First-principles data

With PBEsol, we obtain for the (311) surface plane of Cu (9.7 Å thick layer) a N(E) within ~0.2 eV of EF of 0.327 states/eV per atom.